We ran r²SCAN with independent particles and G0W0's gap, at 589 nm on Cs3AlO3 [P2_1/c, #14] (gap: G0W0, wavelength: 589, thickness: 500) and found that its index of refraction at λ = 589 nm (if hν is below the direct bandgap) is 1.74 and its birefringence at 589 nm (if below the direct band gap) is 0.012.
We ran r²SCAN+rVV10 on KTl5S3 [Pnma, #62] and found that its net magnetization is 0.00 μB per atom.
We ran r2SCAN meta-GGA on KCuC2 [P4_2/mmc, #131] and found that its crystal density is 2.34 g/cm^3, its formation energy with respect to competing phases is 261 meV per atom and its E_coh is 4.76 eV/atom.
When Mn3Si2 [I4/mmm, #139] is calculated with r2SCAN meta-GGA, the maximum on-site magnetic moment is 4.02 μB, the saturation magnetic polarisation J_s is 1.42 T, the spin polarization ratio at the Fermi energy (absolute value) is 11 % and the energy advantage of parallel spin alignment over the best alternative arrangement is 41.3 meV per magnetic atom.
When ICl [P2_1/c, #14] is calculated with HSEsol, the computed minimum direct band gap is 3.00 eV, the computed E_g^SOC is 2.81 eV, the crystal density is 3.67 g/cm^3 and the formation energy with respect to competing phases is -12 meV per atom. When ICl (P21/c) is measured, the density is 3.85 g/cm³ (α, 273 K).
When TiH [P6_3/mmc, #194] is calculated with r2SCAN meta-GGA (remark: the magnetic order is undecided), the maximum on-site magnetic moment is 0.29 μB, the saturation magnetic polarisation J_s is 0.32 T, the spin polarization ratio at the Fermi energy (absolute value) is 10 % and the energy advantage of parallel spin alignment over the best alternative arrangement is 2 meV per magnetic atom.
We ran r2SCAN meta-GGA on BiOsO4 [Cmcm, #63] and found that its crystal density is 9.73 g/cm^3, its formation energy with respect to competing phases is 11 meV per atom and its E_coh is 4.85 eV/atom.
When U3Rh2HgZn3 [P-62m, #189] (element: H) is calculated with r2SCAN meta-GGA, the computed E_g after H filling is 0.00 eV.
When Sr2MnRu3Ge4 [C2] is calculated with DFT (PBE), the formation energy from the elements is -0.37 eV/atom.
When Mn4Co3Al [R3m] is calculated with r2SCAN meta-GGA, the net magnetization is 1.25 μB per atom.
We ran r2SCAN meta-GGA on Ca(O2)2 [P42/mnm] and found that its computed band-gap energy is 0.72 eV.
When rock-salt NaH is calculated with derived from diffusion Monte Carlo on cohesion (with LDA's fixed nodes, against r²SCAN), the DMC lowering of the cohesive energy is -0.03 eV/atom.
When Ta2CN [P6_3/mmc, #194] is calculated with r2SCAN meta-GGA, the crystal density is 14.75 g/cm^3, the E_coh is 8.03 eV/atom and the N(E_F) is 0.39 per eV per atom.
When CsAlF4 [I-42m, #121] is calculated with DFT (PBE), the computed minimum direct band gap is 6.79 eV.
We ran HSE06 hybrid DFT on BaMn2As2 [I4/mmm, #139] and found that its atomic volume is 24.1 Å3/atom.
We ran DFT (PBE) on CeIr2GaSi [P4/nmm, #129] and found that its formation energy with respect to competing phases is -40 meV per atom.